When amorphous Al40Si33Sc27 oxide is calculated with DFT-r2SCAN (remark: a learned potential made the glass), the per-atom formation energy is -3.187 eV/atom.
When amorphous Si30.1Al8.5O38.7N22.7 is calculated with DFT-r2SCAN (remark: a learned potential made the glass), the per-atom formation energy is -2.163 eV/atom.
We ran DFT-r2SCAN on amorphous Ta-Al-Si-Ti-O (cation ratio Ta:Al:Si:Ti = 44:26:20:10) (remark: a learned potential made the glass) and found that its per-atom formation energy is -2.993 eV/atom.
We ran r2SCAN+D3 on amorphous gallium-silicon-selenium-sulfur (10 at.% Ga, 10 at.% Si, 31.2 at.% Se and 48.8 at.% S) (remark: a learned potential made the glass) and found that its per-atom formation energy is -0.262 eV/atom.
When amorphous gallium-germanium-sulfur (8 at.% Ga, 8 at.% Ge and 84 at.% S) is calculated with r2SCAN+D3 (remark: a learned potential made the glass), the per-atom formation energy is -0.120 eV/atom.
We ran DFT-r2SCAN on amorphous Si75Mg16Sc9 oxynitride with 21% N (remark: a learned potential made the glass) and found that its per-atom formation energy is -2.527 eV/atom.